Simulation summary

Formula & Space group & System & Functional & Remark & Result \\
\hline
Si$_{3}$C$_{2}$ & Cm & +1.6% uniaxial strain along [010], other dimensions held & DFT-PBE & - & average nearest-neighbor distance 1.865 Å; min. Si–1NN distance 1.857 Å; first-shell Si bond distance (max.) 2.396 Å \\
RhPtAl$_{2}$ & C2/m & on the lattice of RhCuAl2 & DFT-r2SCAN & - & N(E) within ~0.2 eV of E$_{F}$ 0.493 states/eV per atom; average electron speed at the Fermi level 5.922 10⁵ m/s \\
Nb$_{5}$MoC$_{3}$N$_{3}$ & P3m1 & - & DFT-PBE & - & N(E) within ~0.4 eV of E$_{F}$ 0.440 states/eV per atom \\
ordered In$_{0.5}$Al$_{0.5}$N & P3m1 & - & DFT-PBE & doubtful: it includes the strain energy of another functional's geometry & formation energy from the elements -0.52 eV/atom \\
Cu2CoSiS4 & I-42m & - & DFT-PBEsol & not the ground state; doubtful: it includes the strain energy of another functional's geometry & formation energy from the elements -0.41 eV/atom \\
HfSnSi2O8 & Pm & - & CHGNet 0.3.0+D3(BJ) (machine-learned potential) & - & V/N 10.1 Å3/atom \\
TaVO$_{5}$ & P2$_{1}$/m & -2% uniaxial strain along [100] & DFT-PBEsol & - & calculated bandgap 1.52 eV \\
Ce$_{2}$YLuO$_{6}$ & Pm & - & DFT-r2SCAN & doubtful & hole effective mass (harmonic mean over directions) 7.227 m0 \\